{"formula": "amorphous In-Ga-Zn oxide (In:Ga:Zn = 1:3:2)", "case": "Zn atom (neighbours O at 1.92, 1.97, 2.00 and 2.20 Å; nearest metal Ga at 2.89 Å; 2.12 Å from the defect) at an O vacancy (charge +2; the missing O was bonded to 2 Ga and 1 Zn; nearest metals Ga at 1.9 Å, Zn at 2.1 Å, Ga at 2.6 Å, Ga at 3.2 Å and Zn at 3.3 Å)", "xc": "r2SCAN ΔSCF", "remark": "not checked against measurements; a learned potential made the glass; without the cell's charged background, about 0.2 eV higher per unit of positive charge", "XPS chemical shift ΔEb of the Zn 2p level relative to its mean in the defect-free film [eV]": 0.77}